Calculated properties

Q: What does LDA give for Al₆Au₂Pd (100) (Immm, orthorhombic) (t_film = 6.3 Å) (remark: doubtful: it includes the strain energy of another functional's geometry)?
A: The surface energy σ is 1.43 J/m².

Q: What does HSE06 give for V_I⁰ in RbGeBr₂I (P2₁/m, monoclinic) (30 atoms per supercell)?
A: The average displacement of first-nearest-neighbor atoms away from the defect site is -0.267 Å and the largest displacement of a host atom is 0.433 Å.

Q: What does vdW-DF3-opt2 give for the (001) surface of Ca4Ir (I41/amd) (8.1 Å film)?
A: The electronic density of states near the Fermi level (within about 0.4 eV) is 0.682 states/eV per atom.

Q: What does r2SCAN give for Zr_In in B1 InAs (1-in-16 replacement) (remark: doubtful)?
A: The electronic density of states near the Fermi level (within about 0.4 eV) is 0.468 states/eV per atom.

Task: estimate the HISS+SOC result for the (11-20) surface of Zr2ZnN (R-3m) (6.5 Å film).
Answer: electron work function 3.08 eV

Task: estimate the WC result for Al₃Zn (110) (P4/mmm, tetragonal) (t_film = 10.0 Å) (remark: doubtful: it includes the strain energy of another functional's geometry).
Answer: surface energy σ 0.98 J/m²

Q: What does LDA give for WGe₂ (101) (I4/mmm, tetragonal) (t_film = 12.3 Å)?
A: The electronic density of states near the Fermi level (within about 0.2 eV) is 0.405 states/eV per atom.

Task: estimate the HSE06 result for ZnPt₂Ni₂Sc (Imm2, orthorhombic).
Answer: calculated VBM–CBM gap 0.00 eV

Q: What does PBEsol give for Zn₂Zr₃Sc₂ (R3m, rhombohedral)?
A: The lowest optical-branch frequency at the BZ center (negative for an imaginary mode) is 76.08 cm-1.

Q: What does PBEsol give for Au₃RbSi (R3m, rhombohedral) (remark: without LO-TO splitting)?
A: The highest phonon wavenumber at q = 0 (without LO–TO splitting) is 291 cm-1.

Task: estimate the HISS result for a sheet of MoReSe4 (Pmmn) (2 layers) (remark: doubtful).
Answer: electron work function 4.47 eV

Task: estimate the PBEsol result for a (100) film of Pt4NiCu5 (about 13 Å thick (on the ordered crystal's own axes), with Ag for the outermost Cu).
Answer: ⟨dNN⟩ 2.558 Å, vertical distance between the top and bottom atoms 12.21 Å and distance from a substituted site to the nearest host atom in the film 2.615 Å

Q: What does PET-MAD-S 1.6 (machine-learned potential) give for Bi₂CuY (101) (P4/nmm, tetragonal) (t_film = 8.1 Å)?
A: The surface energy σ is 0.60 J/m².

Task: estimate the r2SCAN result for a neutral Y vacancy (6-fold site) in Y4Ir4Ga (C2/m) (27-atom cell, from the pure elements).
Answer: ΔEf 4.00 eV

Task: estimate the LDA result for ZrNa₂Cl₆ (R3̄, rhombohedral).
Answer: harmonic average of the effective mass of holes over crystal directions 1.186 m_e

Q: What does HSE06 give for Lu substituting for Ba in Na3Ba3SbBi2 (P31m) (1 in 9)?
A: The substitutional energy is 1.79 eV.

Task: estimate the HSE06 result for FeNaCs₂Cl₆ double perovskite.
Answer: net magnetization 0.50 μ_B/atom

Task: estimate the r2SCAN result for a neutral H interstitial in PtAuGa2 (P-3m1) (36-atom cell, from the pure elements).
Answer: ΔEf 0.81 eV

Q: What does r²SCAN+D3(BJ) give for Hg_Zn (site 1 of 2) in Zn₂Sr₂As₃ (C2/m, monoclinic) (1-in-12 replacement)?
A: The substitutional energy is 0.74 eV.

Q: What does LDA give for Ni₅Ir (010) (Amm2, orthorhombic) (t_film = 7.6 Å)?
A: The electron work function is 4.51 eV.

Task: estimate the r2SCAN result for Ga_Ni⁰ in GaNiMgSr (R3m, rhombohedral) (32 atoms per supercell).
Answer: electronic density of states near the Fermi level (within about 0.4 eV) 0.584 states/eV per atom

Task: estimate the r2SCAN result for V_As⁰ in BiSr₅As₂ (I4/mcm, tetragonal) (32-site supercell, all Δμ = 0 relative to the elemental phases).
Answer: ΔEf 3.82 eV

Task: estimate the HSE06 result for the (110) surface of TiNb (P4/mmm) (9.7 Å film) (remark: doubtful: it includes the strain energy of another functional's geometry).
Answer: surface energy σ 2.23 J/m²

Q: What does r²SCAN+D3(BJ) give for Au2N4TeSe (P1)?
A: The mean interatomic distance between selenium and its 3 nearest neighbouring atoms is 2.489 Å.

Task: estimate the PBEsol+D3(BJ) result for a (11-20) film of LiBr (about 8 Å thick, with Cl for the outermost Br).
Answer: calculated minimum vertical band gap 5.303 eV

Q: What does PBEsol give for a neutral Ge interstitial in Sr2IrPt3Ge4 (P-4m2) (30-atom cell, from the pure elements)?
A: The ΔEf is 2.64 eV.

Task: estimate the PBEsol result for Ni substituting for Co in CaCoGa4 (P21/m) (1 in 4).
Answer: electronic density of states near the Fermi level (within about 0.4 eV) 0.451 states/eV per atom

Q: What does LDA give for Al₃Fe₂ (I4/mmm, tetragonal)?
A: The electronic density of states near the Fermi level (within about 0.2 eV) is 0.951 states/eV per atom and the largest single-site spin moment (m_max) is 0.043 μB.

Task: estimate the HSE06 result for Rh₂V (100) (Pnma, orthorhombic) (t_film = 10.3 Å).
Answer: electronic density of states near the Fermi level (within about 0.2 eV) 0.558 states/eV per atom

Q: What does r²SCAN+D3(BJ) give for Ca₅Ge₃O₁₁ (P1̄, triclinic)?
A: The formation energy is -2.77 eV/atom.

Task: estimate the rev-vdW-DF2+U result for a slab cut parallel to the (001) plane of TiDyGe (thickness ~8 Å, Lu replacing the outermost Dy atoms).
Answer: electronic density of states near the Fermi level (within about 0.2 eV) 0.724 states/eV per atom

Q: What does HSE06 give for CuCo₄Ta (F4̄3m, cubic) (remark: doubtful: the run may have ended in a false, metastable or unconverged electronic or spin state)?
A: The electronic density of states near the Fermi level (within about 0.4 eV) is 0.496 states/eV per atom, the spin polarisation in the vicinity of the Fermi level is -34.04 % and the largest single-site spin moment (m_max) is 1.936 μB.